DFT results

galena (PbS) (Fm-3m, no. 225), (110) face by r2SCAN+rVV10 → surface energy γ 0.5 J/m^2
(312) CaAg₂Cd₉ surface (I4₁/amd, no. 141) by DFT (r2SCAN) → surface energy γ 0.8 J/m^2
AgCuZnGeTe4 (I-4), (114) surface by r2SCAN+rVV10 → surface energy γ 0.5 J/m^2
(110) C₁₂TeF₁₀ surface (P2₁, no. 4) by r2SCAN+D4 → surface energy γ 0.1 J/m^2
MnTl3 (P42/mnm), (111) surface by DFT (r2SCAN) → surface energy γ 0.5 J/m^2
(110) antiperovskite MgCo₃C surface by DFT (r2SCAN) → surface energy γ 2.3 J/m^2
Ti2Pd2Cu (Cmcm), (001) surface by DFT (r2SCAN) → surface energy γ 1.7 J/m^2
(10-11) CaP surface (P-62m, no. 189) by r2SCAN+rVV10 (remark: may be polar) → surface energy γ 1.1 J/m^2
(0001) TiNb₃S₆ surface (P6₃22, no. 182) by r2SCAN+rVV10 → surface energy γ 1.2 J/m^2
(116) MnNi₃ surface (I4/mmm, no. 139) by DFT (r2SCAN) → surface energy γ 2.3 J/m^2
Sc3AlO6 (R-3), (21-34) surface by DFT (r2SCAN) → surface energy γ 1.5 J/m^2
ZrSb12O20 (I23), (111) surface by DFT (r2SCAN) → surface energy γ 0.3 J/m^2